Relaxed structures from a DFT study of S on O's site next to a vacancy of O in Ga2O3 (C2/m)

They can include metastable forms and reference structures, such as a clean host or a free molecule. Learned potentials proposed many of the starting structures, and made any amorphous part.

A periodic cell (Ga68O100S), relaxed in HSE06:
169
Lattice="-3.3507 -4.5598 -11.2842 -1.3888 -12.1593 5.641 -10.8679 6.0797 -5.6454" pbc="T T T"
Ga -13.531 1.524 -15.268
O -13.085 -4.558 -13.492
O -13.074 -1.521 -13.493
O -13.069 1.514 -13.492
Ga -10.181 -3.052 -12.95
Ga -10.189 -0.007 -12.948
O -9.208 -1.529 -12.661
O -9.2 -4.568 -12.604
Ga -13.436 -6.084 -12.353
Ga -13.449 -3.029 -12.355
Ga -13.426 -0.002 -12.332
O -11.52 -6.03 -11.655
O -5.364 -4.549 -11.671
O -11.529 -3.081 -11.646
O -11.528 -0.023 -11.649
O -7.431 -6.056 -11.022
O -13.554 -7.57 -10.922
O -13.631 -4.562 -10.933
O -7.441 -3.05 -10.934
O -13.568 -1.543 -10.919
Ga -5.552 -6.077 -10.252
Ga -11.822 -4.553 -10.287
Ga -5.548 -3.025 -10.255
Ga -11.666 -1.532 -10.251
Ga -11.672 -10.625 -10.233
Ga -11.674 -7.591 -10.25
Ga -11.685 1.502 -10.242
O -9.781 -7.49 -9.985
O -3.628 -6.078 -9.936
Ga -8.965 -5.784 -9.921
O -9.765 -1.628 -9.924
O -9.777 1.462 -9.912
Ga -8.786 -9.011 -9.613
Ga -8.852 -3.254 -9.647
Ga -8.8 -0.087 -9.633
O -12.021 -12.147 -9.081
O -12.014 -9.096 -9.082
O -5.796 -7.626 -9.111
O -11.962 -6.035 -9.094
O -5.798 -4.531 -9.109
O -11.975 -3.077 -9.092
O -5.885 -1.514 -9.083
O -12.02 -0.025 -9.085
O -12.012 3.028 -9.092
S -7.915 -6.096 -7.974
O -8.34 -12.184 -7.851
O -8.356 -3.007 -7.858
O -8.331 0.008 -7.864
O -8.353 -9.164 -7.832
Ga -5.458 -10.639 -7.304
Ga -11.576 -9.129 -7.306
Ga -5.486 -7.59 -7.299
Ga -11.546 -6.073 -7.3
Ga -5.462 -4.564 -7.301
Ga -11.56 -3.035 -7.3
Ga -5.431 -1.524 -7.311
Ga -11.573 0.005 -7.308
Ga -11.563 3.044 -7.315
O -4.467 -12.162 -7.021
O -10.594 -10.649 -7.008
O -4.48 -9.115 -7.01
O -10.588 -7.607 -7.012
O -4.469 -6.084 -6.996
O -10.561 -4.552 -7.031
O -4.447 -3.044 -7.015
O -10.587 -1.511 -7.012
O -10.58 1.521 -7.027
O -10.563 4.557 -7.03
Ga -8.685 -13.703 -6.678
Ga -8.677 -10.684 -6.695
Ga -2.541 -3.044 -6.696
Ga -8.661 -1.496 -6.718
Ga -8.671 1.52 -6.692
Ga -8.705 -7.705 -6.58
Ga -8.669 -4.46 -6.596
O -6.783 -13.683 -6.012
O -6.791 -10.66 -5.998
O -12.912 -9.133 -6.009
O -12.894 -6.078 -6.016
O -6.775 -1.507 -6.014
O -6.777 1.522 -6.007
O -6.752 -7.663 -5.914
O -6.733 -4.495 -5.919
O -8.844 -12.182 -5.284
O -2.703 -4.571 -5.277
O -8.834 -3.02 -5.258
O -2.688 -1.515 -5.297
O -8.827 0.001 -5.294
O -8.826 3.04 -5.276
O -8.85 -9.154 -5.25
O -8.826 -6.087 -5.229
Ga -6.953 -12.164 -4.6
Ga -6.934 -9.124 -4.563
Ga -13.064 -7.61 -4.605
Ga -6.945 -6.082 -4.552
Ga -6.913 -3.032 -4.578
Ga -6.936 0.008 -4.621
Ga -6.944 3.048 -4.59
O -5.01 -15.185 -4.294
O -5.04 -12.168 -4.271
O -11.155 -7.625 -4.273
O -11.152 -4.573 -4.279
O -5.01 -3.021 -4.257
O -11.161 -1.527 -4.268
O -5.03 0.018 -4.276
O -11.141 1.504 -4.294
O -5.03 -9.117 -4.237
O -5.03 -6.078 -4.244
Ga -4.036 -13.675 -3.983
Ga -4.084 -10.645 -3.96
Ga -10.201 -9.167 -3.959
Ga -4.04 -7.596 -3.971
Ga -10.176 -6.1 -3.954
Ga -4.043 -4.553 -3.976
Ga -10.182 -3.048 -3.969
Ga -4.028 -1.498 -4.005
Ga -10.164 -0.01 -3.993
Ga -10.184 3.036 -3.988
O -7.287 -1.504 -3.452
O -7.276 -10.647 -3.431
O -7.295 -7.605 -3.4
O -7.287 -4.551 -3.41
O -7.28 1.517 -3.44
O -3.566 -13.678 -2.213
O -3.57 -10.642 -2.205
O -9.715 -9.125 -2.198
O -3.573 -7.598 -2.197
O -9.717 -6.083 -2.187
O -3.584 -4.558 -2.202
O -9.708 -3.038 -2.201
O -3.556 -1.509 -2.248
O -3.595 1.524 -2.223
Ga -6.821 -10.646 -1.657
Ga -6.833 -1.518 -1.689
Ga -6.819 -7.604 -1.639
Ga -6.816 -4.558 -1.646
O -5.828 -12.163 -1.374
O -5.831 -9.127 -1.366
O -5.834 -6.081 -1.358
O -11.953 -4.552 -1.39
O -5.837 -3.027 -1.397
Ga -3.915 -3.02 -1.065
Ga -3.885 0 -1.079
Ga -3.916 -12.162 -1.05
Ga -3.922 -9.117 -1.043
Ga -10.05 -7.602 -1.033
Ga -3.929 -6.07 -1.035
Ga -10.051 -4.562 -1.039
O -2.035 -9.12 -0.364
O -2.042 -6.075 -0.361
O -8.167 -4.546 -0.361
O -2.032 -3.035 -0.382
O -8.164 -7.593 -0.35
O -4.085 -10.638 0.358
O -4.092 -7.593 0.366
O -10.211 -6.067 0.37
O -4.094 -4.532 0.368
Ga -2.198 -10.645 1.043
Ga -2.192 -4.569 1.031
Ga -2.208 -7.601 1.053
O -6.421 -9.089 1.363
O -6.411 -6.014 1.378
Ga -5.436 -10.612 1.645
Ga -5.443 -7.553 1.66
O -2.525 -12.166 2.195
O -2.54 -9.128 2.199
O -2.545 -6.085 2.202
Ga -2.064 -12.16 3.97
Ga -2.098 -9.125 3.976

A periodic cell (Ga68O100S, charge +1, net moment 1 μB), relaxed in HSE06:
169
Lattice="-3.3507 -4.5598 -11.2842 -1.3888 -12.1593 5.641 -10.8679 6.0797 -5.6454" pbc="T T T"
Ga -13.537 1.514 -15.265
O -13.059 -4.561 -13.479
O -13.052 -1.53 -13.489
O -13.073 1.516 -13.492
Ga -10.177 0.01 -12.959
Ga -10.179 -3.038 -12.95
O -9.188 -4.556 -12.664
O -9.201 -1.511 -12.681
Ga -13.408 -6.07 -12.305
Ga -13.399 -3.043 -12.321
Ga -13.366 -0.015 -12.327
O -5.392 -4.563 -11.671
O -11.515 -6.08 -11.628
O -11.503 -3.048 -11.637
O -11.503 0.003 -11.647
O -7.468 -6.15 -11.041
O -7.472 -2.988 -10.985
O -13.577 -7.6 -10.907
O -13.564 -4.557 -10.918
O -13.545 -1.531 -10.914
Ga -5.521 -6.206 -10.367
Ga -5.556 -2.954 -10.34
Ga -11.68 -10.633 -10.237
Ga -11.679 -7.593 -10.226
Ga -11.655 -4.565 -10.234
Ga -11.659 -1.531 -10.229
Ga -11.67 1.512 -10.243
O -9.757 -7.589 -9.906
O -3.653 -6.093 -9.901
O -9.733 -4.584 -9.885
O -9.749 -1.532 -9.899
O -9.763 1.513 -9.917
Ga -8.773 -9.112 -9.621
Ga -8.7 -6.091 -9.602
Ga -8.752 -3.055 -9.6
Ga -8.772 -0.005 -9.627
O -12.028 -12.149 -9.089
O -12.02 -9.114 -9.076
O -5.896 -7.666 -9.111
O -12.024 -6.074 -9.075
O -11.998 -3.05 -9.075
O -5.904 -1.492 -9.092
O -12.014 -0.004 -9.083
O -12 3.039 -9.102
S -6.416 -4.649 -8.93
O -8.32 -12.176 -7.866
O -8.313 0.027 -7.851
O -8.33 -9.13 -7.833
O -8.416 -3.001 -7.774
Ga -5.433 -10.636 -7.306
Ga -11.548 -9.119 -7.315
Ga -5.43 -7.601 -7.344
Ga -11.562 -6.076 -7.313
Ga -11.552 -3.028 -7.306
Ga -5.456 -1.524 -7.312
Ga -11.573 0.009 -7.306
Ga -11.543 3.037 -7.334
O -4.449 -12.155 -7.009
O -10.566 -10.637 -7.016
O -4.45 -9.116 -7.013
O -10.54 -7.586 -7.048
O -10.55 -4.566 -7.028
Ga -5.351 -4.566 -7.017
O -4.421 -3.013 -6.964
O -10.588 -1.502 -6.986
O -10.569 1.52 -7.023
O -10.579 4.566 -7.02
O -4.409 -6.117 -6.95
Ga -8.691 -13.69 -6.721
Ga -8.658 -10.682 -6.703
Ga -2.502 -3.031 -6.694
Ga -8.675 -1.447 -6.67
Ga -8.662 1.54 -6.684
Ga -8.7 -7.717 -6.58
Ga -8.738 -4.391 -6.491
O -6.814 -7.532 -6.073
O -6.776 -13.661 -6.031
O -6.779 -10.622 -6.003
O -12.886 -9.114 -6.02
O -12.895 -6.08 -6.022
O -6.786 -1.526 -5.995
O -6.78 1.526 -6.002
O -6.83 -4.548 -5.895
O -8.859 -6.065 -5.37
O -8.825 -12.147 -5.292
O -2.691 -4.557 -5.277
O -2.684 -1.515 -5.293
O -8.828 0.011 -5.273
O -8.832 3.046 -5.279
O -8.826 -9.126 -5.248
O -8.852 -2.991 -5.188
Ga -6.947 -12.134 -4.593
Ga -6.929 -9.135 -4.576
Ga -13.064 -7.598 -4.613
Ga -6.941 -6.069 -4.57
Ga -6.936 0.01 -4.591
Ga -6.944 3.045 -4.595
Ga -6.949 -3.017 -4.507
O -5.067 -15.209 -4.252
O -5.038 -12.154 -4.277
O -5.031 -9.108 -4.286
O -11.141 -7.6 -4.302
O -5.029 -6.069 -4.273
O -11.15 -4.554 -4.29
O -5.031 -3.059 -4.27
O -11.174 -1.506 -4.252
O -5.029 -0.003 -4.289
O -11.157 1.511 -4.274
Ga -4.061 -13.681 -3.981
Ga -4.043 -10.637 -3.987
Ga -10.185 -9.128 -3.957
Ga -4.031 -7.593 -3.989
Ga -10.181 -6.075 -3.983
Ga -4.015 -4.563 -3.963
Ga -4.041 -1.525 -4.017
Ga -10.167 0.001 -3.967
Ga -10.166 3.027 -3.977
Ga -10.218 -3.022 -3.915
O -7.294 -7.595 -3.461
O -7.288 -10.63 -3.429
O -7.333 -4.573 -3.404
O -7.282 -1.496 -3.412
O -7.285 1.525 -3.44
O -3.57 -1.536 -2.253
O -3.583 -13.678 -2.216
O -3.591 -10.639 -2.215
O -9.713 -9.104 -2.198
O -3.585 -7.6 -2.213
O -9.718 -6.071 -2.214
O -3.572 -4.577 -2.2
O -9.718 -3.034 -2.169
O -3.577 1.512 -2.234
Ga -6.826 -10.646 -1.653
Ga -6.838 -7.607 -1.67
Ga -6.848 -4.578 -1.639
Ga -6.823 -1.519 -1.635
O -5.843 -12.169 -1.382
O -5.842 -9.12 -1.392
O -5.847 -6.092 -1.383
O -11.971 -4.555 -1.371
O -5.858 -3.06 -1.404
Ga -3.929 -12.16 -1.061
Ga -3.927 -9.122 -1.061
Ga -3.951 -3.055 -1.085
Ga -3.928 -0.019 -1.098
Ga -10.058 -7.587 -1.04
Ga -3.939 -6.093 -1.041
Ga -10.063 -4.558 -1.026
O -2.031 -9.129 -0.372
O -8.173 -7.591 -0.369
O -2.042 -6.091 -0.359
O -2.024 -3.076 -0.403
O -8.178 -4.564 -0.342
O -4.089 -10.644 0.343
O -4.091 -7.614 0.351
O -10.233 -6.075 0.363
O -4.095 -4.584 0.352
Ga -2.205 -10.642 1.026
Ga -2.209 -7.612 1.041
Ga -2.206 -4.618 1.037
O -6.421 -9.119 1.355
O -6.416 -6.073 1.375
Ga -5.432 -10.64 1.638
Ga -5.435 -7.6 1.644
O -2.521 -12.159 2.184
O -2.533 -9.132 2.192
O -2.563 -6.107 2.212
Ga -2.084 -12.153 3.959
Ga -2.078 -9.111 3.962

A periodic cell (Ga68O100S, charge +2), relaxed in HSE06:
169
Lattice="-3.3507 -4.5598 -11.2842 -1.3888 -12.1593 5.641 -10.8679 6.0797 -5.6454" pbc="T T T"
Ga -13.51 1.522 -15.256
O -13.071 -4.565 -13.474
O -13.426 -1.524 -13.524
O -13.062 1.521 -13.479
Ga -10.166 -0.016 -12.954
Ga -10.169 -3.038 -12.947
O -9.187 -4.553 -12.655
O -9.174 -1.526 -12.661
Ga -13.431 -6.089 -12.326
Ga -13.406 -3.107 -12.256
Ga -13.402 0.067 -12.255
O -5.369 -4.567 -11.669
O -11.536 -3.016 -11.669
O -11.532 -0.033 -11.675
O -11.524 -6.072 -11.636
O -7.412 -6.086 -11.016
O -13.584 -7.589 -10.921
O -13.573 -4.567 -10.898
O -7.43 -3.061 -10.92
O -13.585 -1.522 -10.91
Ga -5.528 -6.065 -10.335
Ga -11.687 -10.651 -10.241
Ga -11.716 -7.614 -10.229
Ga -11.681 -4.575 -10.227
Ga -5.537 -3.058 -10.236
Ga -11.677 -1.529 -10.229
Ga -11.677 1.529 -10.233
O -9.802 -7.646 -9.911
O -3.616 -6.094 -9.916
O -9.767 -4.573 -9.917
O -9.76 -1.539 -9.921
O -9.751 1.523 -9.937
Ga -8.813 -6.121 -9.819
Ga -8.77 -9.146 -9.61
Ga -8.762 -3.054 -9.607
Ga -8.787 -0.013 -9.631
O -5.746 -7.623 -9.197
O -12.049 -12.178 -9.081
O -12.067 -9.146 -9.088
O -12.035 -6.086 -9.082
O -5.826 -4.577 -9.1
O -12.001 -3.053 -9.081
O -5.904 -1.554 -9.07
O -11.991 0.004 -9.092
O -12.005 3.046 -9.101
O -8.299 -12.202 -7.861
O -8.321 0.006 -7.861
O -8.368 -9.195 -7.811
Ga -4.6 -7.595 -7.826
S -7.793 -6.218 -7.827
O -8.318 -3.019 -7.825
Ga -5.437 -13.672 -7.306
Ga -5.488 -10.62 -7.305
Ga -11.651 -9.177 -7.323
Ga -11.616 -6.061 -7.313
Ga -5.507 -4.59 -7.282
Ga -11.55 -3.041 -7.302
Ga -5.449 -1.548 -7.295
Ga -11.542 0.007 -7.315
Ga -11.538 3.047 -7.342
O -4.481 -12.136 -7.004
O -10.587 -10.648 -7.004
O -10.691 -7.627 -7.027
O -10.563 -4.581 -7.016
O -4.479 -3.073 -7
O -10.571 -1.518 -7.015
O -10.553 1.53 -7.027
O -10.55 4.562 -7.033
O -4.472 -9.147 -6.918
O -4.462 -6.051 -6.911
Ga -8.658 -13.715 -6.687
Ga -8.664 -10.727 -6.71
Ga -2.572 -3.031 -6.691
Ga -8.665 -1.487 -6.686
Ga -8.64 1.519 -6.722
Ga -8.903 -7.747 -6.64
Ga -8.685 -4.466 -6.584
O -6.776 -13.69 -5.999
O -6.804 -10.62 -5.963
O -12.938 -9.144 -6.001
O -12.922 -6.073 -6.006
O -6.787 -1.498 -5.992
O -6.774 1.52 -5.985
O -6.762 -4.489 -5.869
O -8.829 -12.164 -5.287
O -2.708 -4.559 -5.252
O -8.849 -3.018 -5.25
O -2.706 -1.52 -5.292
O -8.832 0.015 -5.285
O -8.776 3.045 -5.337
O -8.764 -9.05 -5.239
O -8.781 -6.117 -5.2
Ga -6.947 -12.224 -4.586
Ga -13.083 -7.594 -4.61
Ga -6.935 -2.965 -4.565
Ga -6.955 0.032 -4.585
Ga -6.907 3.044 -4.602
Ga -6.968 -9.28 -4.423
Ga -7.001 -5.904 -4.396
O -5.016 -15.204 -4.278
O -5.048 -12.163 -4.258
O -5.077 -9.134 -4.284
O -11.155 -7.596 -4.303
O -5.097 -6.069 -4.279
O -11.157 -4.56 -4.288
O -11.166 -1.512 -4.268
O -5.045 0.023 -4.265
O -11.139 1.513 -4.279
O -5.037 -3.014 -4.237
Ga -10.109 3.027 -4.124
Ga -4.05 -13.68 -3.974
Ga -4.059 -10.648 -3.974
Ga -10.192 -9.111 -3.969
Ga -4.096 -7.595 -4.004
Ga -10.191 -6.074 -3.957
Ga -4.076 -4.551 -3.991
Ga -10.196 -3.033 -3.956
Ga -4.045 -1.495 -4.004
Ga -10.157 -0.011 -3.97
O -7.206 -7.605 -3.507
O -7.333 -10.74 -3.36
O -7.311 -1.472 -3.426
O -7.327 1.555 -3.425
O -7.337 -4.442 -3.321
O -3.582 -13.684 -2.205
O -3.591 -10.642 -2.21
O -9.668 -9.108 -2.226
O -3.62 -7.6 -2.233
O -9.687 -6.07 -2.204
O -3.607 -4.573 -2.224
O -9.735 -3.034 -2.19
O -3.556 -1.505 -2.249
O -3.565 1.514 -2.214
Ga -6.812 -7.601 -1.672
Ga -6.846 -1.498 -1.661
Ga -6.804 -10.678 -1.597
Ga -6.814 -4.516 -1.566
O -5.831 -12.197 -1.356
O -5.841 -9.131 -1.406
O -5.852 -6.068 -1.393
O -11.962 -4.554 -1.388
O -5.828 -2.996 -1.34
Ga -3.917 -9.118 -1.059
Ga -10.03 -7.583 -1.064
Ga -3.935 -6.086 -1.065
Ga -3.903 -3.03 -1.113
Ga -3.913 -0.004 -1.087
Ga -3.929 -12.164 -1.049
Ga -10.063 -4.557 -1.038
O -2.034 -9.117 -0.373
O -8.146 -7.594 -0.377
O -2.036 -6.079 -0.39
O -2.027 -3.05 -0.437
O -8.185 -4.555 -0.331
O -4.085 -7.596 0.343
O -4.092 -10.632 0.351
O -10.218 -6.093 0.355
O -4.097 -4.558 0.355
Ga -2.209 -10.634 1.043
Ga -2.196 -4.595 0.951
Ga -2.203 -7.602 1.051
O -6.407 -9.121 1.361
O -6.423 -6.096 1.377
Ga -5.416 -7.607 1.649
Ga -5.417 -10.637 1.658
O -2.533 -12.159 2.193
O -2.542 -9.119 2.201
O -2.546 -6.065 2.192
Ga -2.067 -12.158 3.962

A periodic cell (Ga68O100S, charge +3, net moment 1 μB), relaxed in HSE06:
169
Lattice="-3.3507 -4.5598 -11.2842 -1.3888 -12.1593 5.641 -10.8679 6.0797 -5.6454" pbc="T T T"
Ga -13.532 -1.52 -15.265
Ga -13.533 1.518 -15.266
O -13.07 -4.553 -13.489
O -13.066 -1.52 -13.502
O -13.064 1.51 -13.504
Ga -10.18 -3.04 -12.934
Ga -10.145 0.012 -12.941
O -9.186 -4.568 -12.633
O -9.177 -1.525 -12.636
Ga -13.422 -6.065 -12.32
Ga -13.414 -3.033 -12.341
Ga -13.36 -0.015 -12.345
O -11.494 0.001 -11.652
O -11.524 -6.084 -11.63
O -5.352 -4.578 -11.571
O -11.526 -3.035 -11.647
O -7.37 -6.124 -11.113
O -13.598 -7.606 -10.908
O -13.588 -4.559 -10.931
O -7.381 -3.136 -10.862
O -13.565 -1.514 -10.942
Ga -5.46 -6.261 -10.515
Ga -5.502 -2.873 -10.459
Ga -11.656 1.499 -10.268
Ga -11.673 -10.625 -10.214
Ga -11.711 -7.594 -10.221
Ga -11.721 -4.549 -10.24
Ga -11.668 -1.531 -10.242
Ga -8.816 -6.043 -9.982
O -9.75 -7.572 -9.882
O -3.701 -6.069 -9.87
O -9.797 -4.535 -9.936
O -9.745 -1.54 -9.894
O -9.756 1.498 -9.907
Ga -8.744 -9.097 -9.601
Ga -8.761 -3.049 -9.592
Ga -8.762 -0.016 -9.618
O -12.005 -12.141 -9.064
O -12.005 -9.101 -9.061
O -5.917 -7.564 -9.137
O -12.03 -6.073 -9.077
O -12.029 -3.04 -9.081
O -5.909 -1.541 -9.129
O -12.02 -0.009 -9.097
O -12.004 3.021 -9.128
S -7.362 -5.567 -8.257
O -8.312 -12.144 -7.882
O -8.3 -9.079 -7.813
O -8.294 -3.068 -7.797
O -8.282 -0.001 -7.846
Ga -11.495 3 -7.384
Ga -5.452 -10.636 -7.315
Ga -11.519 -9.105 -7.304
Ga -5.463 -7.611 -7.328
Ga -11.561 -6.078 -7.315
Ga -11.56 -3.043 -7.317
Ga -5.491 -1.536 -7.336
Ga -11.555 -0.022 -7.324
O -10.498 -7.564 -7.051
O -4.436 -6.103 -7.05
O -10.533 -4.571 -7.055
O -4.49 -3.08 -7.109
O -4.456 -12.146 -7.026
O -10.542 -10.627 -7.004
O -4.47 -9.11 -7.043
O -10.552 -1.536 -7.022
O -10.549 1.485 -7.029
O -10.588 4.544 -6.99
Ga -5.376 -4.603 -6.865
Ga -8.677 -13.645 -6.755
Ga -8.643 -10.662 -6.704
Ga -2.504 -3.047 -6.718
Ga -8.65 1.522 -6.675
Ga -8.657 -1.463 -6.649
Ga -8.696 -7.734 -6.486
Ga -8.749 -4.421 -6.452
O -6.782 -13.641 -6.095
O -6.784 -10.625 -5.999
O -12.876 -9.118 -6.033
O -6.804 -7.568 -6.008
O -12.895 -6.096 -6.025
O -6.784 -1.525 -5.989
O -6.779 1.53 -5.986
O -6.813 -4.497 -5.781
O -8.818 -12.177 -5.296
O -8.848 -6.071 -5.322
O -2.708 -4.558 -5.317
O -2.694 -1.542 -5.328
O -8.832 0.016 -5.269
O -8.838 3.057 -5.26
O -8.825 -9.15 -5.213
O -8.86 -2.986 -5.199
Ga -6.959 -12.113 -4.586
Ga -6.918 -9.13 -4.55
Ga -13.062 -7.61 -4.632
Ga -6.931 0.031 -4.592
Ga -6.941 3.054 -4.572
Ga -6.952 -6.064 -4.478
Ga -6.944 -3.006 -4.472
O -5.059 -12.166 -4.289
O -5.028 -9.114 -4.285
O -11.142 -7.613 -4.295
O -5.025 -6.064 -4.312
O -11.154 -4.558 -4.298
O -5.011 -3.051 -4.283
O -11.183 -1.498 -4.27
O -5.025 0.009 -4.269
O -11.19 1.532 -4.275
O -5.104 -15.226 -4.242
Ga -4.08 -13.686 -3.988
Ga -4.06 -10.649 -3.989
Ga -4.032 -7.596 -3.998
Ga -10.2 -6.081 -3.959
Ga -4.002 -4.565 -3.977
Ga -4.03 -1.511 -4.04
Ga -10.184 0.015 -3.976
Ga -10.191 -9.141 -3.932
Ga -10.232 -3.016 -3.925
O -7.291 -10.635 -3.414
O -7.295 -7.6 -3.417
O -7.293 -1.481 -3.421
O -7.274 1.532 -3.423
O -7.333 -4.551 -3.346
O -3.529 -1.521 -2.282
O -3.608 -13.698 -2.228
O -3.602 -10.662 -2.22
O -9.72 -9.111 -2.176
O -3.593 -7.61 -2.225
O -9.738 -6.076 -2.193
O -3.574 -4.596 -2.218
O -9.74 -3.033 -2.174
O -3.571 1.521 -2.205
Ga -6.856 -1.508 -1.658
Ga -6.825 -10.656 -1.638
Ga -6.829 -7.612 -1.632
Ga -6.831 -4.563 -1.59
O -5.862 -12.198 -1.39
O -5.84 -9.132 -1.373
O -5.838 -6.087 -1.373
O -11.987 -4.557 -1.353
O -5.845 -3.024 -1.371
Ga -3.925 -3.067 -1.163
Ga -3.942 -12.176 -1.07
Ga -3.925 -9.136 -1.074
Ga -3.934 -6.112 -1.053
Ga -3.92 -0.013 -1.127
Ga -10.049 -7.594 -1.018
Ga -10.063 -4.556 -1.023
O -2.001 -3.124 -0.463
O -2.033 -9.141 -0.388
O -2.035 -6.104 -0.381
O -8.169 -7.584 -0.341
O -8.181 -4.549 -0.321
O -4.09 -10.662 0.344
O -4.088 -7.611 0.337
O -4.083 -4.554 0.348
O -10.234 -6.073 0.376
Ga -2.208 -10.656 1.012
Ga -2.214 -7.615 1.023
Ga -2.215 -4.637 1.001
O -6.413 -9.109 1.382
O -6.401 -6.042 1.381
Ga -5.423 -10.629 1.644
Ga -5.431 -7.579 1.628
O -2.526 -12.175 2.193
O -2.541 -9.136 2.166
O -2.58 -6.092 2.197
Ga -2.055 -9.105 3.916
Ga -2.059 -12.169 3.958

A periodic cell (Ga68O100S, charge +4), relaxed in HSE06:
169
Lattice="-3.3507 -4.5598 -11.2842 -1.3888 -12.1593 5.641 -10.8679 6.0797 -5.6454" pbc="T T T"
Ga -13.533 -1.513 -15.249
Ga -13.538 1.516 -15.248
O -13.069 -4.543 -13.502
O -13.036 -1.521 -13.498
O -13.044 1.522 -13.495
Ga -10.169 -3.026 -12.942
Ga -10.111 0.022 -12.945
O -9.207 -4.567 -12.642
O -9.156 -1.518 -12.636
Ga -13.432 -6.057 -12.332
Ga -13.37 -3.037 -12.341
Ga -13.255 -0.004 -12.327
O -5.348 -4.511 -11.67
O -11.536 -6.08 -11.637
O -11.501 -3.04 -11.646
O -11.45 0 -11.644
O -7.42 -6.09 -11.073
O -13.615 -7.605 -10.92
O -13.591 -4.549 -10.948
O -13.531 -1.552 -10.927
O -7.361 -3.182 -10.831
Ga -5.435 -6.08 -10.67
Ga -5.51 -2.835 -10.457
Ga -11.69 -10.629 -10.214
Ga -11.743 -7.608 -10.231
Ga -11.718 -4.557 -10.243
Ga -11.637 -1.553 -10.237
Ga -11.644 1.512 -10.247
Ga -8.893 -6.085 -9.957
O -9.803 -7.624 -9.928
O -9.792 -4.542 -9.913
O -9.722 -1.551 -9.891
O -9.751 1.495 -9.898
O -3.766 -6.079 -9.78
Ga -8.76 -9.103 -9.579
Ga -8.746 -3.062 -9.574
Ga -8.747 -0.018 -9.626
O -12.004 -12.142 -9.058
O -12.037 -9.114 -9.068
O -12.036 -6.079 -9.09
O -12.019 -3.054 -9.079
O -5.909 -1.514 -9.129
O -12.011 -0.023 -9.11
O -11.99 3.034 -9.098
S -6.359 -6.074 -8.464
O -7.961 -6.08 -8.251
O -8.293 -12.109 -7.898
O -8.25 -9.051 -7.809
O -8.246 -3.092 -7.801
O -8.293 -0.001 -7.846
Ga -5.479 -10.611 -7.35
Ga -11.504 -0.053 -7.367
Ga -11.488 3.005 -7.361
Ga -11.537 -9.106 -7.315
Ga -11.566 -6.083 -7.329
Ga -11.547 -3.066 -7.318
Ga -5.478 -1.53 -7.34
O -4.467 -12.112 -7.052
O -4.462 -9.083 -7.119
O -10.513 -7.574 -7.075
O -10.516 -4.589 -7.071
O -4.461 -3.061 -7.101
O -10.525 -10.608 -7.017
O -10.531 -1.563 -7.029
O -10.572 1.478 -6.988
Ga -5.33 -7.551 -6.902
Ga -5.329 -4.596 -6.903
O -10.623 4.56 -6.932
Ga -8.658 -13.611 -6.791
O -4.274 -6.074 -6.803
Ga -8.633 -10.635 -6.695
Ga -2.496 -3.039 -6.696
Ga -8.633 -1.493 -6.679
Ga -8.653 1.514 -6.67
Ga -8.714 -7.708 -6.512
Ga -8.718 -4.43 -6.51
O -6.786 -13.623 -6.106
O -6.776 -10.602 -6.004
O -12.868 -9.111 -6.02
O -12.898 -6.091 -6.04
O -6.773 -1.533 -5.995
O -6.784 1.534 -5.983
O -6.825 -7.566 -5.873
O -6.822 -4.573 -5.871
O -8.856 -6.071 -5.356
O -8.81 -12.164 -5.308
O -2.658 -4.53 -5.266
O -2.693 -1.538 -5.315
O -8.836 0.018 -5.273
O -8.858 3.059 -5.251
O -8.834 -9.135 -5.217
O -8.84 -3.005 -5.22
Ga -6.953 -12.094 -4.596
Ga -13.061 -7.611 -4.639
Ga -6.933 0.026 -4.59
Ga -6.948 3.055 -4.567
Ga -6.952 -9.112 -4.496
Ga -6.962 -6.069 -4.453
Ga -6.943 -3.015 -4.512
O -5.059 -12.166 -4.301
O -5.03 -9.096 -4.328
O -11.146 -7.606 -4.296
O -11.152 -4.548 -4.306
O -5.013 -3.073 -4.293
O -11.182 -1.496 -4.29
O -5.023 -0.001 -4.262
O -5.12 -15.235 -4.243
O -5.021 -6.085 -4.231
O -11.23 1.551 -4.244
Ga -4.087 -13.691 -3.986
Ga -4.067 -10.644 -4.009
Ga -3.992 -7.61 -3.982
Ga -10.197 -6.074 -3.983
Ga -3.988 -4.574 -3.962
Ga -4.034 -1.527 -4.025
Ga -10.184 0.018 -3.984
Ga -10.197 -9.134 -3.935
Ga -10.211 -3.012 -3.948
O -7.297 -10.63 -3.406
O -7.334 -7.588 -3.363
O -7.33 -4.547 -3.37
O -7.292 -1.493 -3.438
O -7.27 1.534 -3.426
O -3.606 -13.7 -2.228
O -3.61 -10.664 -2.239
O -9.761 -9.111 -2.166
O -3.571 -7.645 -2.222
O -9.772 -6.077 -2.203
O -3.584 -4.587 -2.176
O -9.739 -3.02 -2.189
O -3.549 -1.534 -2.249
O -3.592 1.536 -2.214
Ga -6.879 -1.507 -1.672
Ga -6.825 -10.653 -1.628
Ga -6.833 -7.607 -1.598
Ga -6.85 -4.562 -1.601
O -5.858 -12.19 -1.387
O -5.838 -9.127 -1.377
O -11.981 -4.529 -1.362
O -5.869 -3.025 -1.371
O -5.838 -6.075 -1.345
Ga -3.941 -12.178 -1.08
Ga -3.927 -9.164 -1.074
Ga -3.943 -6.156 -1.108
Ga -3.975 -3.058 -1.117
Ga -3.965 0.014 -1.137
Ga -10.062 -7.589 -1.014
Ga -10.068 -4.549 -1.041
O -2.03 -6.151 -0.457
O -2.028 -9.152 -0.39
O -1.989 -3.103 -0.366
O -8.184 -7.584 -0.328
O -8.207 -4.568 -0.341
O -4.092 -10.656 0.332
O -4.082 -7.593 0.325
O -10.26 -6.087 0.379
O -4.019 -4.446 0.445
Ga -2.145 -4.77 0.824
Ga -2.201 -10.661 0.993
Ga -2.213 -7.66 1.017
O -6.411 -9.102 1.372
O -6.403 -6.04 1.376
Ga -5.43 -10.63 1.63
Ga -5.43 -7.574 1.616
O -2.561 -6.082 2.148
O -2.528 -12.17 2.166
O -2.556 -9.147 2.165
Ga -2.022 -12.137 3.902
Ga -2.052 -9.082 3.91
